## orthorhombic NaTiSSe in Pmm2, #25, ε_biax = +3% in the (001) plane, all other strains zero
DFT-LDA results
magnetic moment: 0.24 μ_B/atom

## SrMnPb2 in P4/nmm
DFT (PBEsol) results
electronic DOS in a window of about ±0.2 eV centered on the Fermi energy: 0.718 states/eV per atom
maximum local spin moment: 3.554 μ_B

## hexagonal TaSe2 in P63/mmc, #194, lattice fixed to that of TaS2
DFT-LDA results
calculated VBM–CBM gap: 0.00 eV
measured: unstrained TaSe2 (2H, P63/mmc): band gap 0 eV (a metal, no gap)

## rhombohedral ordered MgS0.8Se0.2 in R3m, #160
PET-OMAD-S (machine-learned potential) results
C44: 13.59 GPa